{"formula": "ordered SrAg2Sb0.5As1.5", "sg": "P-4m2", "xc": "r2SCAN", "density of states at the Fermi level [per eV per atom]": 0.25}
{"formula": "Ba4Zr3TiO12", "sg": "P4/mmm", "xc": "r2SCAN", "Ba 5p PDOS per atom integrated over occupied states": 5.9, "occupied Ba 5p band centre relative to the VBM [eV]": -10.52, "Zr 4d PDOS per atom integrated over occupied states": 1.8, "occupied Zr 4d band centre relative to the VBM [eV]": -2.84, "Ti 3d PDOS per atom integrated over occupied states": 2.0, "occupied Ti 3d band centre relative to the VBM [eV]": -2.66}
{"formula": "Y2HfGe2", "sg": "P4/mbm", "xc": "r2SCAN", "Ge 4p PDOS per atom integrated over occupied states": 3.1, "occupied Ge 4p band centre relative to EF [eV]": -2.33}
{"formula": "L12 NbZn3", "sg": "Pm-3m", "xc": "r2SCAN", "remark": "metallic, and in good metals electrons carry most of the heat", "electronic thermal conductivity κe at 300 K estimated using the Wiedemann-Franz law [W/m-K]": 62, "Pugh's ductility index (B/G)": 1.69, "longitudinal acoustic velocity [km/s]": 5.50, "vt [km/s]": 3.16, "mean sound velocity vm [km/s]": 3.51, "θD [K]": 426, "minimum lattice thermal conductivity κ_min [W/m-K]": 1.1}
{"formula": "As2 Cu1 K1 Mn1", "sg": "I-4m2", "xc": "HSE06", "calculated band gap Eg [eV]": 0.00}
{"formula": "La5 Y3", "sg": "Pmmm", "xc": "r2SCAN", "volume dependence of the magnetic moment, ∂ln m/∂ln V": 2.94, "K [GPa]": 27.1}
{"formula": "Au3 Ga4 Ir1 Y2", "sg": "P-4m2", "xc": "r2SCAN", "plasma energy ħω_p [eV]": 4.57, "root-mean-square Fermi velocity [×10⁵ m/s]": 5.93, "resistivity–mean free path product (ρλ) [×10⁻¹⁶ Ω m²]": 14.6, "lowest free-carrier plasma energy [eV]": 4.31, "max. plasma freq. [eV]": 4.69, "ρ × λ (best axis) [×10⁻¹⁶ Ω m²]": 13.6}
{"formula": "Ag1 O8 W2 Y1", "sg": "P2/c", "xc": "r2SCAN", "K [GPa]": 93.6}